Computed values

[GGA-PBEsol] FeGe2 in P42/mnm, neutral Fe vacancy, 24-atom cell, Ge-rich: E_f = 2.01 eV
[GGA-PBEsol] Ta13Mo3 in No. 38, He_i^{0} defect, 32-atom cell, Ta-rich: E_f = 3.44 eV
[r²SCAN+D3(BJ)-ATM] ordered Cd0.25Zn0.75S in No. 8, V_S^{0} defect (site 3 of 4), 32-atom cell, from the pure elements: E_f = 4.44 eV
[SCAN] TiPdNiAl in No. 216, Ti_Ni^{0} defect, 32-atom cell, from the pure elements (remark: doubtful: it includes the strain energy of another functional's geometry): E_f = 1.04 eV
[GGA-PBEsol] Be2La2O5 in No. 15, H_i^{0} defect, 36-atom cell, from the pure elements: E_f = 1.82 eV
[r2SCAN meta-GGA] Cu2ZnSnSeTe3 in No. 8, V_Sn^{0} defect, 32-atom cell, from the pure elements: E_f = 2.27 eV
[HSE06 hybrid DFT] HgGeTe in P3m1, neutral Ge vacancy, 27-atom cell, from the pure elements (remark: doubtful: it includes the strain energy of another functional's geometry): E_f = 0.41 eV
[HSE06 hybrid DFT] CuCdAlS3 in Cm, neutral S vacancy (next to 2 Al, 1 Cd and 1 Cu), 36-atom cell, from the pure elements (remark: doubtful: it includes the strain energy of another functional's geometry): E_f = 3.74 eV
[AM05] NbMo2RuN4 in P3m1, neutral Ru vacancy, 32-atom cell, from the pure elements (remark: doubtful: it includes the strain energy of another functional's geometry): E_f = -1.81 eV
[HSE06 hybrid DFT] In5N2As2Sb in No. 8, V_As^{0} defect (site 2 of 2), 30-atom cell, from the pure elements (remark: doubtful: it includes the strain energy of another functional's geometry): E_f = 1.12 eV
[SG4] CaMg5Se6 in No. 12, V_Mg^{0} defect (site 1 of 3), 36-atom cell, from the pure elements (remark: doubtful: it includes the strain energy of another functional's geometry): E_f = 4.47 eV
[HSE06 hybrid DFT] BaPtAl2 in No. 160, V_Ba^{0} defect, 32-atom cell, from the pure elements (remark: doubtful: it includes the strain energy of another functional's geometry): E_f = 1.72 eV
[HSE06 hybrid DFT] Co4NiCu in R3, neutral Ni-on-Co antisite (next to 8 Co, 2 Cu and 2 Ni), 24-atom cell, from the pure elements (remark: doubtful: it includes the strain energy of another functional's geometry): E_f = -0.17 eV
[PET-OMat-S (machine-learned potential)] Ca2LaCu4Ga2 in No. 12, V_Ca^{0} defect, 27-atom cell, from the pure elements: E_f = 1.97 eV
[HSE06 hybrid DFT] Cd2SSe in I41/amd, neutral Cd interstitial, 32-atom cell, from the pure elements (remark: doubtful: it includes the strain energy of another functional's geometry): E_f = 2.19 eV
[BEEF-vdW] CdSnAs2 in No. 115, V_Sn^{0} defect, 32-atom cell, from the pure elements (remark: doubtful): E_f = 2.69 eV
[r2SCAN meta-GGA] Mg4La2IrCu in No. 38, V_Mg^{0} defect (next to 1 Cu, 2 Ir, 5 La and 4 Mg), 24-atom cell, from the pure elements: E_f = 1.76 eV
[GAM] HfTa2Nb5N8 in P1, neutral N vacancy (site 1 of 8), 32-atom cell, from the pure elements (remark: doubtful: it includes the strain energy of another functional's geometry): E_f = 1.27 eV
[GGA-PBEsol] CuHgInTe3 in No. 8, Te_i^{0} defect, 36-atom cell, from the pure elements: E_f = 1.70 eV
[r2SCAN meta-GGA] HfZr2Ti2N5 in No. 107, Ti_Zr^{0} defect (site 2 of 2), 50-atom cell, from the pure elements: E_f = 0.02 eV
[DFT-LDA] TaWS3Te in No. 1, Te_Ta^{0} defect (6-fold site), 24-atom cell, from the pure elements (remark: doubtful: it includes the strain energy of another functional's geometry): E_f = 5.95 eV
[GGA-PBEsol] ordered Cd0.5Hg0.5S in No. 122, Cd_Hg^{0} defect, 32-atom cell, from the pure elements: E_f = -0.90 eV
[DFT-LDA] CsKAgSb in No. 11, Sb_i^{0} defect, 32-atom cell, from the pure elements (remark: doubtful: it includes the strain energy of another functional's geometry): E_f = 0.73 eV
[SevenNet-l3i5 (machine-learned potential)] ordered Mg0.75Zn0.25O in No. 44, Mg_Zn^{0} defect, 32-atom cell, from the pure elements: E_f = -2.55 eV